Computed values

When the neutral selenium vacancy (V_Se) (next to 3 Cd and 1 Zn) in Cd2Se2TeZn in No. 156 (24-atom cell) is calculated with HSE06@PBE, the computed largest energy gap near the Fermi level is 1.734 eV and the computed energy of the lowest unoccupied state relative to the highest occupied state is 1.734 eV.

When LaNaOSe(11-20) surface in No. 160 (12.0 Å film) is calculated with PBE, the E_vac − E_CBM is 2.34 eV.

When a (110)-oriented surface of gupeiite (Fe3Si) (4.0 Å film) is calculated with PBE (remark: doubtful), the DOS spin polarization near E_F is -58.10 %.

We ran PET-OMat-S (machine-learned potential) on Au2CsSc3Te6(110) surface in No. 12 (12.0 Å film) and found that its surface energy γ is 0.24 J/m^2.

When GeMg2O6Si in No. 146 is calculated with PBE, the volume per atom is 9.5 Å3/atom.

We ran rSCAN on BrCu2Se(11-20) surface in No. 160 (7.7 Å film) (remark: doubtful: it includes the strain energy of another functional's geometry) and found that its surface energy γ is 0.31 J/m^2.

We ran rigid-ion Morse (force field) on 2H-AlCuO2(11-20) surface in No. 194 (7.1 Å film) and found that its surface energy γ is 1.49 J/m^2.

We ran PET-OMat-S (machine-learned potential) on HgS4Zn3(010) surface in No. 8 (5.9 Å film) and found that its surface energy γ is 0.30 J/m^2.